Simulation summary

[GGA-PBEsol] Ca4Bi2O9 (space group P-3c1), temperature: 300, grain: 20: phonon thermal conductivity κph in the best heat-conducting direction at room temperature (Boltzmann transport, PBEsol functional) = 5.69 W m-1 K-1, average lattice thermal conductivity of the isotopically pure crystal at room temperature (BTE, PBEsol) = 5.47 W m-1 K-1, relative contribution of four-phonon processes to the scattering of heat-carrying modes at room temperature, from the Boltzmann transport equation with the PBEsol functional = 3.6 %, MFP above which phonons contribute half of κL at room temperature from the Boltzmann transport equation with PBEsol = 68.9 nm, lattice thermal conductivity along the a axis at room temperature from the Boltzmann transport equation with the PBEsol functional = 5.69 W m-1 K-1, b-axis lattice thermal conductivity κ_lat at room temperature (PBEsol, phonon BTE) = 5.69 W m-1 K-1